Simulation summary

Within PBEsol, C_{Sb} in zinc-blende gallium(III) antimonide (charge -1) is found to have a carbon–gallium distance for the 4 closest gallium neighbors of 2.09 Å.